Simulation summary

According to PBEsol, the band of the O-H stretch of hydrogen-bonded OH bonded to Si (one mode per cell) at the reacting site after the step O-HfCl3* + iPrOH → O-HfCl2(OiPr)* + HCl (earlier: HfCl4 binds at O-H and loses Cl as HCl) on α-cristobalite SiO2(101) with 4.9 single silanols per nm² (1.6 nm² cell) (remark: such values missed their lab check in r2SCAN+rVV10; another conformer than in r2SCAN+rVV10; the product may have lower forms) has a harmonic frequency of 3386 cm⁻¹.